First-principles data

When Al4Ti2C5 in R-3m is calculated with OFR2, the mean density of states in a window of roughly ±0.4 eV centred on E$_{F}$ is 0.181 states/eV per atom.
We ran HISS on the (11-20) surface of Ag3Al in P-6m2 (8.7 Å film) and found that its work function is 4.24 eV.
When a (0001)-oriented surface of trigonal Sc$_{6}$Sn$_{2}$O in P$\bar{3}$m1, trigonal (20.4 Å film) is calculated with GGA-PBEsol, the surface energy per unit area is 1.37 J/m².
We ran GGA-PBEsol on a (11-20) film of BeZnS2 (about 7 Å thick ({110} on the underlying cubic axes), with O for the outermost S) and found that its calculated direct band gap is 2.536 eV.
When perovskite SrIrO$_{3}$ is calculated with GGA-PBEsol, the cell volume per atom is 12.1 Å³/atom.
When Cl substituting for Se (4-fold site) in BaScCuSe3 in Cmcm (1 in 18) is calculated with rev-vdW-DF2 (remark: doubtful: it includes the strain energy of another functional's geometry), the ΔE$_{sub}$ is 0.04 eV.
When a (11$\bar{2}$0)-oriented surface of rhombohedral Gd$_{2}$CCl in R$\bar{3}$m, rhombohedral (5.5 Å film) is calculated with SevenNet-l3i5 (machine-learned potential), the surface energy per unit area is 0.84 J/m².
When a (110)-oriented surface of tetragonal Ni$_{2}$AgAl$_{3}$ in P4/mmm, tetragonal (10.2 Å film) is calculated with rev-vdW-DF2 (remark: doubtful), the mean density of states in a window of roughly ±0.2 eV centred on E$_{F}$ is 0.417 states/eV per atom.
We ran HSE on a (10$\bar{1}$0)-oriented surface of rhombohedral Ti$_{4}$Ru in R$\bar{3}$m, rhombohedral (7.7 Å film) (remark: doubtful: it includes the strain energy of another functional's geometry) and found that its surface energy per unit area is 2.50 J/m².
We ran HSE on an Al$_{\mathrm{Si}}$ center (5-fold site) in orthorhombic LaFeSi$_{2}$ in Cmcm, orthorhombic (1 in 16) and found that its mean density of states in a window of roughly ±0.4 eV centred on E$_{F}$ is 0.381 states/eV per atom.
We ran PET-OMat-S (machine-learned potential) on trigonal ordered Hg$_{2}$NI$_{0.75}$Cl$_{0.25}$ in P$\bar{3}$m1, trigonal and found that its bulk modulus is 47 GPa.
We ran GGA-PBEsol on tetragonal ordered Cs$_{1.5}$K$_{0.25}$Na$_{0.25}$S in I$\bar{4}$2m, tetragonal and found that its cell volume per atom is 39.8 Å³/atom.
When Li substituting for Ca (site 2 of 2) in Ca3As2P in P-62m (1 in 18) is calculated with PET-OMAD-S (machine-learned potential), the ΔE$_{sub}$ is 1.85 eV.
We ran HSE on the (110) surface of Ti2NbPd in P4/mmm (4.5 Å film) (remark: doubtful: it includes the strain energy of another functional's geometry) and found that its surface energy per unit area is 2.08 J/m².
We ran GGA-PBEsol on orthorhombic MoRh$_{2}$ in Pnma, orthorhombic and found that its mean density of states in a window of roughly ±0.4 eV centred on E$_{F}$ is 0.679 states/eV per atom.
When a (010)-oriented surface of orthorhombic SrCa$_{2}$Te$_{3}$ in Immm, orthorhombic (6.4 Å film) is calculated with HSE, the average nearest-neighbour interatomic distance is 3.179 Å, the slab thickness between the outermost nuclei is 3.531 Å and the minimum interatomic distance is 3.145 Å.
We ran PET-OMat-S (machine-learned potential) on Ag2Pt3Cu3 in R-3m and found that its cell volume per atom is 14.8 Å³/atom.
When monoclinic Zr$_{10}$NiSnSb$_{4}$ in C2, monoclinic is calculated with r2SCAN-L, the mean density of states in a window of roughly ±0.4 eV centred on E$_{F}$ is 0.876 states/eV per atom.
We ran HISS on a (11$\bar{2}$0)-oriented surface of trigonal ScCuSe$_{2}$ in P3m1, trigonal (15.5 Å film) and found that its EA is 3.50 eV.
When rhombohedral Sc$_{2}$SiS in R$\bar{3}$m, rhombohedral is calculated with GGA-PBEsol, the cell volume per atom is 18.3 Å³/atom.
We ran r²SCAN on a neutral V$_{\mathrm{Se}}$ center in tetragonal ordered Mg$_{0.25}$Cd$_{0.5}$Zn$_{0.25}$Se in P$\bar{4}$2m, tetragonal (32-atom cell, from the pure elements) and found that its E$_{f}$ is 3.17 eV.
When As substituting for Mn in Heusler MnCo2Si in Fm-3m (1 in 8) is calculated with MACE-MPA-0 (machine-learned potential), the ΔE$_{sub}$ is 1.11 eV.
We ran SevenNet-l3i5 (machine-learned potential) on Pt2Ni2Cu5Al in C2 (remark: without LO-TO splitting) and found that its highest Γ-point phonon frequency is 307 cm-1.
We ran r2SCAN+rVV10 on cubic VCrMnGe in F$\bar{4}$3m, cubic (remark: doubtful) and found that its mean density of states in a window of roughly ±0.2 eV centred on E$_{F}$ is 0.516 states/eV per atom, its Fermi-surface average of v$_{F}$ is 2.597 10⁵ m/s, its spin polarization ratio near the Fermi energy is -99.83 % and its largest single-site spin moment (m$_{max}$) is 1.796 μB.
We ran PET-MAD-S 1.6 (machine-learned potential) on trigonal RbGaPH in P3m1, trigonal and found that its elastic stiffness constant C$_{44}$ is 28.33 GPa, its ν$_{H}$ is 0.234, its aggregate compressional wave velocity V$_{P}$ is 4.566 km/s, its aggregate shear-wave velocity V$_{S}$ is 2.692 km/s and its Debye temperature derived from elastic moduli is 321.2 K.
We ran r2SCAN+rVV10 on a (0001)-oriented surface of hexagonal NbSi$_{2}$ (6.6 Å film) and found that its mean density of states in a window of roughly ±0.2 eV centred on E$_{F}$ is 0.820 states/eV per atom.
We ran r²SCAN on RuCo2Ni in R3m and found that its mean density of states in a window of roughly ±0.2 eV centred on E$_{F}$ is 1.089 states/eV per atom, its Fermi-surface average of v$_{F}$ is 3.059 10⁵ m/s, its spin polarization ratio near the Fermi energy is -31.65 % and its largest single-site spin moment (m$_{max}$) is 2.017 μB.
When a neutral Au$_{\mathrm{Sr}}$ center in tetragonal SrAuF$_{4}$ in I4/mcm, tetragonal (24-atom cell) is calculated with r²SCAN, the average outward breathing displacement of the defect's nearest neighbours is 0.042 Å and the maximum change in position of a host atom is 0.065 Å.
When As substituting for S in Zr3SSe4Te in P3m1 (1 in 4) is calculated with GFN1-xTB (tight binding) (remark: doubtful: the average over energy may be far from the value at the Fermi level itself, and can even change the other way), the mean density of states in a window of roughly ±0.4 eV centred on E$_{F}$ is 0.740 states/eV per atom.
When a Cs$_{\mathrm{Ba}}$ center in cubic BaY$_{2}$O$_{4}$ in Fd$\bar{3}$m, cubic (1 in 8) is calculated with r²SCAN, the ΔE$_{sub}$ is 5.38 eV.
We ran HSE on an O$_{\mathrm{C}}$ center in hexagonal Hf$_{4}$AuZnC$_{2}$ in P$\bar{6}$m2, hexagonal (1 in 8) and found that its mean density of states in a window of roughly ±0.4 eV centred on E$_{F}$ is 0.417 states/eV per atom.
When a neutral V$_{\mathrm{Te}}$ center (site 1 of 4) in monoclinic RbSc$_{5}$Te$_{8}$ in C2/m, monoclinic (28-atom cell) is calculated with r²SCAN (remark: doubtful: the moment doesn't fit the electron count, so bands are partly filled on this k-mesh), the cell spin magnetic moment is 1.332 μB and the largest single-site spin moment (m$_{max}$) is 0.194 μB.